r2SCAN gives GdIr4B4 in P42/n a zz component of the Ir electric-field-gradient tensor in its principal axis system of 11.4 ×10²¹ V/m² and an asymmetry parameter of the electric field gradient at Ir of 0.95.

r2SCAN+rVV10 with HSE06 band edges gives Pna21 BiInO3(100) on F-43m CdTe(110) (remark: this method missed its lab check) a band offset CBM(BiInO3) − CBM(CdTe) of 0.72 eV.

r2SCAN with HSE06 band edges gives gallium-site europium in gallium nitride (in the growth that favours it most) a formation energy at the VBM for charge state 0 of 2.28 eV and a formation energy at the VBM for charge state -1 of 4.91 eV.

r2SCAN predicts that Rh7Ir4Pt in P-1 has a zz component of the Pt electric-field-gradient tensor in its principal axis system of 1.12 ×10²¹ V/m² and an asymmetry parameter of the electric field gradient at Pt of 0.82.

r2SCAN gives the 197Au Mössbauer spectrum of AuCs3Ge4 in Pmmn, No. 59 an Au quadrupole splitting of -4.93 mm/s, a zz component of the Au electric-field-gradient tensor in its principal axis system of -46.4 ×10²¹ V/m² and an asymmetry parameter of the electric field gradient at Au of 0.09.

r2SCAN+rVV10 gives Bi2Au2Na3K in Pm, No. 6 a zz component of the Au electric-field-gradient tensor in its principal axis system of -36.3 ×10²¹ V/m² and an asymmetry parameter of the electric field gradient at Au of 0.60.

r2SCAN with HSE06 band edges gives the Mo/CdZnTe2 (001) contact (remark: this method failed a lab check: a barrier's change between two contacts on one III–V crystal; this method failed a lab check: a barrier's change between two nitrides or other such compounds on Si or Ge) a Schottky barrier Φ_p of 0.56 eV.

r2SCAN with HSE06 band edges gives aluminum-site titanium in silver aluminate in Pna21, No. 33 (in equilibrium with the phases into which the crystal would decompose) (remark: further charges may be stable) a formation energy at the VBM for charge state +1 of -0.96 eV and a formation energy at the VBM for charge state 0 of 1.36 eV.

r2SCAN gives ZnIrZr4 in I422, No. 97 a zz component of the Ir electric-field-gradient tensor in its principal axis system of -4.13 ×10²¹ V/m² and an asymmetry parameter of the electric field gradient at Ir of 0.00.

r2SCAN+U gives GeVO4 in I-4, No. 82 (at 300 K) a κ_L,a of 6.3 W/m-K, a κ_L,b of 6.3 W/m-K and a lattice part of the thermal conductivity along c of 4.2 W/m-K.

r2SCAN with HSE06 band edges predicts that Ba on Ca's site in Ba2CaPd3O6 in Fmmm (in the growth that favours it most) (remark: further charges may be stable) has a formation energy at the VBM for charge state 0 of 0.61 eV.

HSE06 predicts that a phosphorus vacancy in boron subphosphide in R-3m, No. 166 has a (0/+) thermodynamic transition level above the valence band edge of 1.12 eV, a (0/+) thermodynamic transition level below the conduction band edge of 2.10 eV, a (−/0) thermodynamic transition level above the valence band edge of 1.28 eV, a (−/0) thermodynamic transition level below the conduction band edge of 1.93 eV, a (2−/−) thermodynamic transition level above the valence band edge of 2.58 eV and a (2−/−) thermodynamic transition level below the conduction band edge of 0.63 eV.

r2SCAN gives the 193Ir Mössbauer spectrum of Tm5Ir4Ge10 in P4/mbm an Ir quadrupole splitting of -1.59 mm/s, a zz component of the Ir electric-field-gradient tensor in its principal axis system of -9.53 ×10²¹ V/m² and an asymmetry parameter of the electric field gradient at Ir of 0.71.

r2SCAN+SOC predicts that Ga3Ir4Co in I4/mmm, No. 139 has an orbital moment μ_L of Ir for spins parallel to the c axis of 0.003 μ_B and a m_L(Ir) with spins along the a direction of 0.005 μ_B.

r2SCAN with HSE06 band edges predicts that N on O's site in CaAl2SiO6 in Cc (site 4a at 0.4 0.09 0.63, in the growth that favours it most) has a formation energy at the VBM for charge state +2 of -0.29 eV.

r2SCAN+SOC predicts that CrRh5Zn2 in I4/mmm has a MAE density of 0.12 MJ/m³ and an anisotropy energy E_ani of 0.081 meV per magnetic atom.

r2SCAN gives ReY3C3 in Cmcm, No. 63 a shortest Re–C distance of 1.92 Å and a shortest Y–C distance of 2.44 Å.

r2SCAN with HSE06 band edges predicts that molybdenum-site niobium in tetragonal strontium magnesium molybdate (in the growth that favours it most) has a formation energy at the VBM for charge state 0 of 1.29 eV and a formation energy at the VBM for charge state -1 of 2.21 eV.

r2SCAN+rVV10 predicts that magnesium telluromolybdate in P21212, No. 18 (at 300 K) has a median speed of the phonons responsible for heat conduction along the easiest heat-flow direction of 1.8 km/s.

r2SCAN predicts that PdPt2Sb in P4/mmm, No. 123 has a zz component of the Pt electric-field-gradient tensor in its principal axis system of -19.5 ×10²¹ V/m² and an asymmetry parameter of the electric field gradient at Pt of 0.14.

r2SCAN+rVV10 with HSE06 band edges predicts that a Bi12GeO20 (110) (I23)/Dy2O3 (110) (Ia-3) stack (remark: 4f levels left out; this method missed its lab check) has a band offset CBM(Bi12GeO20) − CBM(Dy2O3) of -1.85 eV.

r2SCAN+SOC gives Ni2CoSc3 in P4/mmm, No. 123 a MAE density of -0.050 MJ/m³ and an anisotropy energy E_ani of -0.029 meV per magnetic atom.

r2SCAN+rVV10 predicts that Hg3MgBr8 in R-3m, No. 166 has a zz component of the Hg electric-field-gradient tensor in its principal axis system of 3.15 ×10²¹ V/m² and an asymmetry parameter of the electric field gradient at Hg of 0.12.

r2SCAN+SOC predicts that Cr2FeTe4 in C2/m, No. 12 has a MAE density of 0.45 MJ/m³ and an anisotropy energy E_ani of 0.16 meV per magnetic atom.